Calculated properties

Q: What does ωB97M-V/SMD//B3LYP-D4 give for Si–O bond cleavage in Si(OH)3-OSiH3 (SiO2 cluster model) by HF with H3PO4 in aqueous solution (associative reaction path, 1 M etchant as a preformed complex, 3 added explicit waters) (remark: this method missed its lab check)?
A: The electronic energy of the pre-reaction complex with respect to the separated reactants is -48.1 kJ/mol, the electronic energy of the Si–F bond-forming first transition state with respect to the separated reactants is -23.0 kJ/mol, the electronic energy of the first intermediate (adduct) relative to the separated reactants is -41.0 kJ/mol, the electronic energy of the hydrogen-transfer transition state (TS2) referenced to the infinitely separated reactants is -34.0 kJ/mol, the electronic energy of the adduct intermediate IM2 with respect to the separated reactants is -39.4 kJ/mol and the ΔE(TS3, Si–O cleavage) relative to isolated reactants is -21.0 kJ/mol.

Q: What does ωB97M-V/SMD//B3LYP-D4 give for hydrolysis of the Si–N bond in the silicon nitride cluster model Si(NH2)3-NHSi(NH2)3 by water in aqueous solution (microsolvated by 3 additional waters, in pure water, associative channel) (remark: this method missed its lab check)?
A: The electronic energy of the pre-reaction complex with respect to the separated reactants is -60.2 kJ/mol, the electronic energy of the Si–O bond-forming first transition state with respect to the separated reactants is 13.3 kJ/mol, the electronic energy of the first intermediate (adduct) relative to the separated reactants is -78.6 kJ/mol, the ΔE(TS2, 2 H transfers) relative to separated reactants is -13.8 kJ/mol, the electronic energy of the adduct intermediate IM2 with respect to the separated reactants is -52.3 kJ/mol and the ΔE(TS3, Si–N cleavage) relative to isolated reactants is -42.0 kJ/mol.

Q: What does ωB97M-V/SMD//B3LYP-D4 give for the acid-hydrolytic rupture of the Si–N linkage of Si(NHSiH3)2(NH2)-NH2 (a molecular model of silicon nitride) by H3O⁺ in aqueous media (1 M etchant, 3 more waters treated explicitly, associative channel) (remark: this method missed its lab check)?
A: The electronic energy of the pre-reaction complex with respect to the separated reactants is -85.7 kJ/mol, the electronic energy of the first intermediate (adduct) relative to the separated reactants is -90.2 kJ/mol, the electronic energy of the hydrogen-transfer transition state (TS2) referenced to the infinitely separated reactants is -81.7 kJ/mol, the electronic energy of the adduct intermediate IM2 with respect to the separated reactants is -81.9 kJ/mol, the relative electronic energy of TS3 (transfer of 2 H, separated reactants = 0) is -80.4 kJ/mol and the electronic energy of the adduct (third intermediate) referenced to the infinitely separated reactants is -142.5 kJ/mol.

Q: What does ωB97M-V/SMD//B3LYP-D4 give for the Si(CH3)3-OSiH3 + H2O reaction (aqueous, HF-assisted, Si-O cleavage, low-k OSG cluster model) (3 more waters included explicitly, 1 mol dm⁻³ etchant, proceeds directly with no adduct) (remark: this method missed its lab check)?
A: The electronic energy of the pre-reaction complex with respect to the separated reactants is -28.4 kJ/mol, the electronic energy of the transition state relative to the separated reactants (Si-O forms, Si-O breaks and 5 H transfers) is 47.0 kJ/mol and the electronic energy of the product complex relative to the isolated reactants is -17.0 kJ/mol.

Task: estimate the ωB97M-V/SMD//B3LYP-D4 result for Ga-P bond breaking by acid hydrolysis (H3O⁺, aqueous) in the Ga(OH)2(H2O)-PH2 cluster model of GaP (reactants plus 4 explicit H2O, etchant conc. 1 M, hydrolysis route) (remark: this method missed its lab check; includes the metal's uptake of water; the metal may hold too few waters).
Answer: electronic energy of the pre-reaction complex with respect to the separated reactants -96.1 kJ/mol, electronic energy of the first transition state relative to the separated reactants (H transfer) -16.1 kJ/mol, electronic energy of the intermediate relative to the separated reactants (with the bond whole and no new group other than water on the metal) -57.3 kJ/mol, electronic energy ΔE of the second TS (rupture of the Ga–P bond) measured from the separated reactants -66.7 kJ/mol and electronic energy of the product complex relative to the isolated reactants -71.2 kJ/mol

Task: estimate the ωB97M-V/SMD//B3LYP-D4 result for the aqueous cleavage of the Si-O bond of Si(OH)3-OSO2OH (a cluster model of SiO2 in sulfuric acid) by water (helped by H3PO4) (1 M etchant, 3 more waters treated explicitly, associative channel) (remark: this method missed its lab check).
Answer: electronic energy of the pre-reaction complex with respect to the separated reactants -101.1 kJ/mol, electronic energy of the Si–O bond-forming first transition state with respect to the separated reactants -68.2 kJ/mol, electronic energy of INT (adduct) relative to infinitely separated reactants -89.0 kJ/mol, relative electronic energy of transition state 2 (Si-O scission and H transfer, separated reactants as zero) -65.9 kJ/mol and electronic energy of the product complex relative to the isolated reactants -104.4 kJ/mol

Q: What does ωB97M-V/SMD//B3LYP-D4 give for hydrolysis of the Si–N bond in the silicon nitride cluster model Si(NH2)2F-N(SiH3)2 by water in aqueous solution (microsolvated by 3 additional waters, in pure water, associative channel) (remark: this method missed its lab check)?
A: The electronic energy of the pre-reaction complex with respect to the separated reactants is -30.9 kJ/mol, the electronic energy of the Si–O bond-forming first transition state with respect to the separated reactants is -19.3 kJ/mol, the electronic energy of the first intermediate (adduct) relative to the separated reactants is -22.3 kJ/mol, the ΔE(TS2, 3 H transfers) relative to separated reactants is 0.8 kJ/mol, the electronic energy of the adduct intermediate IM2 with respect to the separated reactants is -78.9 kJ/mol and the electronic energy of the hydrogen-transfer transition state (TS3) referenced to the infinitely separated reactants is -28.9 kJ/mol.

Task: estimate the ωB97M-V/SMD//B3LYP-D4 result for the aqueous cleavage of the P-O bond of PO(OH)2-OSi(OH)3 (a cluster model of phosphosilicate glass) by H3PO4 (3 further explicit waters, etchant at 1 mol/L, direct path with no adduct) (remark: this method missed its lab check).
Answer: electronic energy of the pre-reaction complex with respect to the separated reactants -82.7 kJ/mol, electronic energy of the transition state relative to the separated reactants (P-O forms, P-O breaks and H transfer) 92.5 kJ/mol and electronic energy of the product complex relative to the isolated reactants -56.7 kJ/mol

Q: What does ωB97M-V/SMD//B3LYP-D4 give for the rupture of the Si–O bond of SiH(SiH3)2-OH, a molecular model of silicon, by HF in aqueous medium (1 M etchant, 3 more waters treated explicitly, associative channel) (remark: this method missed its lab check)?
A: The electronic energy of the pre-reaction complex with respect to the separated reactants is -31.5 kJ/mol, the electronic energy of the first transition structure (Si–F formation accompanied by 2 H transfers) measured from the reactants at infinite separation is 1.9 kJ/mol, the electronic energy of INT (adduct) relative to infinitely separated reactants is 0.1 kJ/mol, the relative electronic energy of TS2 (Si–O scission with 2 H transfers, separated reactants = 0) is 2.5 kJ/mol and the electronic energy of the product complex relative to the isolated reactants is -48.7 kJ/mol.

Q: What does ωB97M-V/SMD//B3LYP-D4 give for In–N bond oxidation in InCl2(H2O)-NH2 (InN cluster model) by aqueous H2O2 (explicit solvation by 3 extra waters, 1 molar etchant, oxidation in more than one elementary step) (remark: this method missed its lab check; includes the metal's uptake of water; the metal may hold too few waters)?
A: The electronic energy of the pre-reaction complex with respect to the separated reactants is -62.5 kJ/mol, the electronic energy ΔE of the intact-bond intermediate with a new non-aqua ligand on the metal, measured from the isolated reactants is -75.5 kJ/mol and the electronic energy of the product complex relative to the isolated reactants is -157.9 kJ/mol.

Q: What does ωB97M-V/SMD//B3LYP-D4 give for aqueous-phase scission of the germanium–silicon bond in Ge(OH)3-SiH3 (a molecular model for SiGe) by the HF2⁻ ion (1 M etchant, 3 more waters treated explicitly, associative channel) (remark: this method missed its lab check)?
A: The electronic energy of the pre-reaction complex with respect to the separated reactants is -58.4 kJ/mol, the electronic energy of the Ge–F bond-forming first transition state with respect to the separated reactants is -31.7 kJ/mol, the electronic energy of the first intermediate (adduct) relative to the separated reactants is -49.8 kJ/mol, the electronic energy ΔE of the second TS (rupture of the Ge–Si bond) measured from the separated reactants is 86.9 kJ/mol, the electronic energy of the second intermediate (bond cleaved, new group on the central atom) relative to the separated reactants is 83.3 kJ/mol and the relative electronic energy of TS3 (transfer of 2 H, separated reactants = 0) is 110.7 kJ/mol.

Q: What does ωB97M-V/SMD//B3LYP-D4 give for the reaction SiH2(OH)-SiF3 + HF2⁻ (Si-Si cleavage, aqueous, Si cluster model) (1 M etchant, 3 more waters treated explicitly, associative channel) (remark: this method missed its lab check)?
A: The electronic energy of the pre-reaction complex with respect to the separated reactants is -56.7 kJ/mol, the electronic energy of the Si–F bond-forming first transition state with respect to the separated reactants is -37.5 kJ/mol, the electronic energy of the first intermediate (adduct) relative to the separated reactants is -66.7 kJ/mol, the Eel(TS2, Si–Si breaking) − Eel(separated reactants) is -62.8 kJ/mol, the electronic energy of the second intermediate (bond cleaved, new group on the central atom) relative to the separated reactants is -72.6 kJ/mol and the electronic energy of the third transition state relative to the separated reactants (Si-F forms and H transfer) is -58.5 kJ/mol.